Computed values

CsTlHgTe$_{2}$ (P2/c, #13) by r2SCAN+rVV10 -> calculated direct gap E$_{g}$,dir with spin-orbit coupling included 1.27 eV
ZrSnSi$_{2}$O$_{7}$ (C2, #5) by DFT-r2SCAN -> calculated direct gap E$_{g}$,dir with spin-orbit coupling included 3.46 eV